Calculated properties

The Au_Hg defect in Ag2HgSnSSe3 [Cm] (substitution level 1/4) was studied in r²SCAN, where its substitution energy E_sub equals 1.0 eV.
Within MACE-MPA-0 (machine-learned potential), the Sb_Pb defect in PbHg3Te4 [P-43m] (substitution level 1/4) is found to have a substitution energy E_sub of 0.9 eV.
Within LDA, the Si_Ni defect in Zr3NiO [Cmcm] (substitution level 1/6) (remark: doubtful: it includes the strain energy of another functional's geometry) is found to have a substitution energy E_sub of -0.7 eV.
Within OFR2, the Ta_Rh defect in NbRh [P4/mmm] (substitution level 1/16) (remark: doubtful: it includes the strain energy of another functional's geometry) is found to have a substitution energy E_sub of 1.3 eV.
Within PBEsol, the As_N defect (next to 3 Ta and 2 Y) in YTa2N4 [Cmcm] (substitution level 1/24) is found to have a substitution energy E_sub of 4.9 eV.
Within BLYP+D3(BJ), the F_O defect (site 1 of 3) in strontium gallate [Ama2] (substitution level 1/24) (remark: doubtful: it includes the strain energy of another functional's geometry) is found to have a substitution energy E_sub of 1.0 eV.
The Ga_Fe defect in Li2FeBr4 [Cmmm] (substitution level 1/4) was studied in MACE-MPA-0 (machine-learned potential), where its substitution energy E_sub equals -0.7 eV.
Al substituting for Hg in Cd2Hg2ZnS5 [F222] (1 in 6) was studied in PBEsol, where its substitution energy E_sub equals -1.3 eV.
The W_Ta defect in Ta2Nb2Mn [I4/mmm] (substitution level 1/10) was studied in vdW-DF-cx (remark: doubtful: it includes the strain energy of another functional's geometry), where its substitution energy E_sub equals 0.3 eV.
Within PBEsol, the La_Zr defect in zirconium pyrovanadate [Pa-3] (substitution level 1/4) is found to have a substitution energy E_sub of 2.6 eV.
The Sb_Zr defect in K2Li2ZrTe4 [C2] (substitution level 1/4) was studied in r2SCAN+rVV10 (remark: doubtful: it includes the strain energy of another functional's geometry), where its substitution energy E_sub equals 3.5 eV.
Within PBEsol, S substituting for Se in Ni3In2Se2 [R-3m] (1 in 8) is found to have a substitution energy E_sub of -0.4 eV.
Lu substituting for Y in Mg3Y3CuSi2 [P-62m] (1 in 9) was studied in r2SCAN+SOC (remark: doubtful: it includes the strain energy of another functional's geometry), where its substitution energy E_sub equals 0.2 eV.
The Ag_Sb defect (site 2 of 2) in GST-124 [R3m] (substitution level 1/8) was studied in r²SCAN (remark: doubtful: it includes the strain energy of another functional's geometry), where its substitution energy E_sub equals 0.4 eV.
The Au_Cu defect in Ti3Ru2Cu [P4/mmm] (substitution level 1/4) was studied in HSE06, where its substitution energy E_sub equals -0.7 eV.
Within r2SCAN+SOC, the Ta_Nb defect in L10 NbIr (substitution level 1/16) is found to have a substitution energy E_sub of -0.2 eV.